Calculated properties

Q: What does PBE0-D3(BJ)//ωB97X-D3(BJ) give for the gas-phase dissociative electron attachment e⁻ + BPhCl2 → BPhCl⁻ + Cl (remark: not checked against measurements; a ground state's spin is unsure)?
A: The reaction threshold energy from thermochemistry at 0 K is 4.52 eV.

Q: What does r2SCAN+rVV10 on rescaled rev-vdW-DF2 geometries give for near-surface H out-diffusion in Rh(100) (the most weakly bound atom of an adsorbed layer of 15.5 H atoms/nm² (9 per cell), with the others left on the surface, from its most stable site 2.15 to 4.3 Å deep to that up to 2.15 Å deep) (remark: not checked against measurements)?
A: The overall barrier height excluding zero-point energy is 0.46 eV.

Task: estimate the HSE06 result for a Be substitutional on Si adjacent to a B substitutional on Si in 4H-SiC (4H polytype, charge 0, spin 1/2, on the hexagonal site of Si and the hexagonal site of Si, about C1 symmetry, nucleus: Si with 4 C at 1.87 to 1.90 Å, 1.87 Å from the atom with the most spin) (remark: the cell is far too small for this state; the isotropic part lacks core polarization).
Answer: ²⁹Si isotropic hyperfine coupling constant 11.2 MHz and anisotropic ²⁹Si hyperfine constant b (A∥ = a + 2b) -0.57 MHz

Task: estimate the r2SCAN ΔSCF on r2SCAN+rVV10 geometries result for a C atom (bonded to 3 H and C) of intact adsorbed EtSH on bare β-Si3N4(10-10) (coverage 0.76 per nm²) (remark: not checked against measurements).
Answer: C 1s core-level shift vs. C bonded to 3 H and C in gaseous EtSH 0.23 eV, initial-state part of the C 1s shift (relative to C bonded to 3 H and C in gaseous EtSH) 1.28 eV and final-state (screening) part of the C 1s shift (relative to C bonded to 3 H and C in gaseous EtSH) -1.05 eV

Task: estimate the RPBE ΔSCF on r2SCAN+rVV10 geometries result for a surface Si atom (bonded to 3 Co and 2 Si, and to N of the adsorbate; 0.1 Å above the adsorbate-free surface's top heavy atom) beside intact adsorbed Al(NMe2)3 on clean CoSi<sub>2</sub>(111) with the surface stacking sequence Si/Co/Si (coverage 0.91 per nm²) (remark: its lab check passed, but had no case like this).
Answer: binding energy of the Si 2p3/2 photoemission line (zero at the Fermi level, calibrated using one measured line) 99.56 eV and ΔBE(Si 2p3/2) vs. the substrate peak 0.06 eV

Task: estimate the r2SCAN with a full core hole result for an O atom (neighbours Zn at 2.05 Å (which has 4 O), In at 2.12 Å (6 O), In at 2.15 Å (5 O), In at 2.31 Å (7 O)) in amorphous ternary oxide containing indium and zinc in a mole ratio of 1 to 1 (defect-free, quenched sample 7, 1 eV broadening, energy scale calibrated to ZnO's measured peak) (remark: not checked against measurements; a learned potential made the glass).
Answer: σ<sub>peak</sub> (O K-edge absorption, 1st of 3 peaks) 0.94 Mb, oxygen K-edge photoabsorption cross section at peak 2 of 3 0.77 Mb and σ<sub>abs</sub> at the 3rd of 3 O K-edge peaks 0.36 Mb

Task: estimate the r2SCAN on HSE06 geometries result for Li on Ga's site next to Zr on Ga's site in β-Ga2O3 in C2/m (charge 0, spin 1/2, on the Ga site with 4 O at a mean 1.84 Å and the Ga site with 6 O at a mean 2.00 Å, about C1 symmetry, nucleus: Ga with 4 O at 1.83 to 1.86 Å, 3.29 Å from the atom with the most spin).
Answer: e²qQ/h for ⁶⁹Ga 16.6 MHz and atomic spin population (Voronoi partitioning) -0.002 electrons

Task: estimate the r2SCAN+rVV10 result for a Janus monolayer of NbOClI (NbOI<sub>2</sub>-type) with Cl facing up and I facing down (relaxed from a polar start) (remark: this method missed its lab check).
Answer: metal off-centering along the M–O chain direction 0.109 Å